## cubic Nb6AlGa [#200]
LAK results
volume: 18.0 Å³/atom

## IrNi [R-3m]
DFT (PBEsol) results
volume: 12.4 Å³/atom

## monoclinic Sc2Co2RhSn2 [#8]
DFT (PBEsol) results
volume: 16.5 Å³/atom

## Zn2ZrSn3O10 [Cm]
DFT (PBEsol) results
volume: 13.2 Å³/atom

## monoclinic BeHg5Te6 [#8]
SevenNet-l3i5+D3(BJ) (machine-learned potential) results
volume: 32.6 Å³/atom

## monoclinic In3GaSe4 [#8]
rVV10 results
volume: 29.5 Å³/atom

## orthorhombic Sr3EuMg4Bi8 [#38]
HSE06 hybrid DFT results
volume: 31.8 Å³/atom

## monoclinic V9Ir [#12]
r2SCAN+rVV10 results
volume: 13.1 Å³/atom

## monoclinic KRb5Au2Br4 [#12]
HSE06 hybrid DFT results
volume: 42.5 Å³/atom

## VSnSe4 [P2/m]
BEEF-vdW results
volume: 26.0 Å³/atom

## tetragonal Ag3Cu2 [#99]
r2SCAN meta-GGA results
volume: 15.0 Å³/atom

## Hf4InBi [Cmmm]
r2SCAN meta-GGA results
volume: 22.2 Å³/atom